Computed values

the study of doping limits (r²SCAN, against HSE06's band edges) predicts that rock-salt BaO (space group Fm-3m) has an n-type doping limit below the CBM of -0.73 eV and a p-type pinning level E_pin − E_VBM of 0.30 eV.

r²SCAN predicts that CuCdGaS3 (space group C2221, no. 20) has a calculated density of 4.58 g/cm3, a signed distance to the hull of all other phases (positive above) of 23 meV atom⁻¹ and a crystal binding energy relative to isolated atoms of 3.49 eV/atom.

r²SCAN+rVV10 predicts that CuRhSnS4 (space group P4122, no. 91) has a G of 48 GPa and a modulus of elasticity of 124 GPa.

r²SCAN+U+rVV10 gives a (011)-oriented magnesium selenate surface (space group Cmcm, no. 63) a γ_surf of 0.74 J/m2.

r²SCAN gives Ti3Ta2MoB4 (space group P2/m, no. 10) a calculated density of 9.02 g/cm3, a signed distance to the hull of all other phases (positive above) of 28 meV atom⁻¹, a crystal binding energy relative to isolated atoms of 6.74 eV/atom and a D(EF) of 0.51 per eV per atom.

GGA-PBEsol predicts that Sr2La2O5 (space group Cmce) has a volume per atom of 15.5 Å³/atom.

PET-OMATPES, in a cluster expansion on structures that the potential relaxed and DFT didn't predicts that YNiAl4Ge2 (space group R-3m) (pair: Al Ge) (remark: or higher) has a disordering temperature T_dis (MLIP-CE) of 4000 K and a T for full site disorder (MLIP-based CE) of 4000 K.

r²SCAN predicts that the (310) surface of Ba6In7O16 (space group I-43d) has a γ_surf of 0.62 J/m2.